Calculated properties

| crystal | system | theory | remark | mean bond distance around Ta [Å] | shortest Ta bond length [Å] | ECoN(Ta) | max. Ta displacement from ideal site [Å] | max. O displacement from ideal site [Å] |
|---|---|---|---|---|---|---|---|---|
| perovskite CaTiO3 with 2 K on the Ca site and 2 Ta on the Ti site in 8 formula units | single SQS, unstressed, space group Cc (No. 9) | r2SCAN+rVV10 | not checked against measurements | 1.975 | 1.944 | 5.9 | 0.08 | 0.50 |